First-principles data

When Na4GaVN4 in P21212 is calculated with r²SCAN, the shear modulus is 37 GPa and the Young's modulus is 95 GPa.

When the HgAl4O7(110) surface in C2/c is calculated with r²SCAN, the surface energy is 1.2 J/m².

When Al4Zr3Ta3N12 in R-3m is calculated with r²SCAN, the formation energy is -1.4 eV per atom.

We ran r²SCAN on GdNi4Al in Cmmm and found that its bulk modulus is 149 GPa.

When Ag2CdSiS4 in P21 is calculated with the study of doping limits (r²SCAN, against HSE06's band edges), the n-type doping limit below the conduction-band bottom is 1.06 eV.

When a H interstitial defect (H_i) in BaMgIn in P4/nmm is calculated with r²SCAN, the binding energy of one added H atom is 0.27 eV, the volume that one added H atom takes up is 0.2 Å³ and the change of the cell's net moment with one H atom added is 0.00 μB.

We ran r²SCAN on CsSc3Th2S6 in P-3m1 and found that its formation energy is -2.0 eV per atom.

When Li6TlSn8Br24 in C2 is calculated with HSEsol, the computed band gap is 1.8 eV.

We ran r²SCAN on YAl3C3 in P-31m and found that its volume is 13 Å³ per atom.

When the Rh5Ru2O12(001) surface in P-1 is calculated with r²SCAN, the adsorption energy of whole CH4 in r2SCAN is -0.17 eV.

We ran r²SCAN on EuIn2Ga8HfF36 in C2 (remark: the magnetic order is undecided) and found that its net magnetic moment is 0.1 μB per atom.

When Y3Ga5O12 (yttrium gallium garnet) in Ia-3d is calculated with r²SCAN, the bulk modulus is 175 GPa. In the lab, it shows a bulk modulus of 175 GPa (garnet, single crystal, from measured elastic constants, Brillouin scattering).